crystal  space group  method  bulk modulus [GPa]
Ba5GeO3  Cmcm  r²SCAN  43
monoclinic ordered ThSe1.5S0.5  P2_1, no. 4  r²SCAN+rVV10  49
Sr4Hg3O7  R-3m  r²SCAN  68
orthorhombic Na2H(OH)  Pma2, no. 28  GGA-PBE  17